{"compound": "clean Co(0001)", "system": "surface Co atom (bonded to 9 Co, and to S of the adsorbate; 0.1 Å above the adsorbate-free surface's top heavy atom; one of 3 alike) beside reacted EtSH (split into C2H5S (on Co) and H (on Co)), surface concentration Γ = 1.19 nm⁻²", "method": "r²SCAN on r²SCAN+rVV10 geometries", "remark": "other products may be lower", "ground-state QTAIM charge of Co [e]": 0.07, "Bader charge on Co in the core-hole state, including the charge of the hole [e]": -0.04, "on-site spin magnetic moment μs of Co (ground state, no core hole) [μ_B]": 1.70, "on-site spin magnetic moment μs of Co (XPS final state, with core hole) [μ_B]": 0.44}
{"compound": "bare CoSi2(111), ending in a Si-Co-Si trilayer", "system": "surface Co atom (bonded to 7 Si, and to Si of the adsorbate; 0.5 Å below the adsorbate-free surface's top heavy atom) beside reacted SiH2Cl2 (split into ClH2Si (on Co and Si) and Cl (on Co and Si)), coverage 0.91 per nm²", "method": "r²SCAN on r²SCAN+rVV10 geometries", "remark": "other products may be lower", "ground-state QTAIM charge of Co [e]": -1.17, "Bader charge on Co in the core-hole state, including the charge of the hole [e]": -0.86}